DFT results

1. Ca2Cu2SbP (P-6m2): r2SCAN interband part of Im ε(ω) at a photon energy of 3 eV 15, interband part of Im ε(ω) at a photon energy of 5 eV 7.0